DFT results

Task: estimate the DFT-HSE06 result for a Si vacancy with N in place of C beside it near the interface of SiO2 on the polar faces of 4H-SiC (3.2 Å into the 4H-SiC from interface 1, the Si face, (0001), of 4H-SiC against SiO2) (remark: one site in one model; a metastable level; the defect moves or rebonds away from this site; includes a wider rearrangement of the stack; its rebonding leaves an atom further out short of a bond; a broken-symmetry spin state; this method missed its lab check).
Answer: thermodynamic charge-state transition energy (+1/0) measured from the valence band top of 4H-SiC 0.08 eV